Computed values

Crystal, Symmetry, Case, Theory, Remark, Result
alpha-quartz germania, P3_121, "Y atom occupying a Ge lattice site, charge 0, spin 1/2, about C1 symmetry, nucleus: Y with 6 O at 2.04 to 3.05 Å, part of the defect, 2.48 Å from the atom with the most spin", hybrid DFT (HSE06), "a lower, rearranged state exists; the isotropic part lacks core polarization", isotropic HFCC of ⁸⁹Y 4.85 MHz; axial component b of the ⁸⁹Y hyperfine tensor (where A∥ = a + 2b) 0.06 MHz
Ti2AlC (titanium aluminum carbide), P6_3/mmc, "vacancy-mediated La diffusion, replacing aluminum, with an aluminum-site vacancy as its partner", PBEsol on r²SCAN geometries, not checked against measurements, solute–vacancy binding energy (positive = attractive) 0.32 eV
splitting of surface-bound MoF6 into adsorbed MoF5 and one fluorine adatom on the silicon-terminated (112) face of tetragonal MoSi2 precovered with 19.4 molybdenum atoms per square nanometer, -, periodic surface cell of 1.24 square nanometres, harmonic transition-state theory on r²SCAN+rVV10//rev-vdW-DF2, "the same calculation in rev-vdW-DF2 missed its lab check on clean surfaces' barriers; may be too fast, as any rise to the separated fragments isn't counted; further bonds break past the saddle", log10 of the reactive sticking coefficient at 300 °C 0.0
HfZrO4, Pc, "La on Zr's site next to La on Zr's site, polar orthorhombic phase, Hf and Zr in alternate (001) planes, charge -1, spin 1/2, about C1 symmetry, nucleus: Hf with 7 O at 1.98 to 2.30 Å, 3.97 Å from the atom with the most spin", DD-PBE0 on HSE06 geometries, this charge is never the stable one, atomic spin population (Voronoi partitioning) 0.007 electrons
fluorinated (-111) surface of monoclinic ZrO2 with 18.0 F atoms per nm², -, "ligand transfer F* + BBr3 → Br* + BFBr2, which hands Br to a top Zr atom (originally bonded to 5 F and 3 O), in-plane supercell area: 1.33 nm2", r²SCAN+rVV10, "this method missed its lab check on barriers; a higher saddle may lie on the way; includes a rearrangement after desorption; the starting site has a lower form; the surface is metastable, as it has a lower form", "overall activation energy with desorption included, taken as the largest climb from any state to a later one 0.42 eV"
3C-gallium phosphide, -, "Te–vacancy defect pair (Te_P–v_P), charge +1, spin 1/2, about C1 symmetry, nucleus: Ga with 3 P at 2.37 to 2.38 Å, with the most spin", DD-PBE0 on HSE06 geometries, this charge is never the stable one; the isotropic part lacks core polarization, gallium-69 contact hyperfine constant 1546 MHz; anisotropic part (A∥ − a_iso)/2 of the ⁶⁹Ga hyperfine interaction 68.7 MHz
m-hafnia, -, "Ti–Y defect pair (Ti_Hf–Y_Hf), charge -1, atom: Ti with 7 O at 1.82 to 2.47 Å, part of the defect", r²SCAN ΔSCF, "such values missed their lab check, which had only other elements", Ti 2p core-level shift with respect to Ti_Hf in the 0 charge state -0.27 eV; initial-state contribution to the Ti 2p core-level shift relative to substitutional Ti on the Hf site in charge state 0 -0.37 eV; final-state contribution to the Ti 2p core-level shift relative to Ti on the Hf site in charge state 0 0.10 eV
B1 lead selenide, -, "interstitial Mg, dopant-favourable growth limit, μ_Mg − μ_Mg(elemental) = -1.61 eV", r²SCAN+rVV10 with HSE06 band edges + a hydrogenic model with r²SCAN's band mass, a lower state may be missing; not checked against measurements, "defect formation energy ΔHD,q (q = +1, EF = EV) 1.05 eV; defect formation energy ΔHD,q (q = 0, EF = EV) 1.77 eV"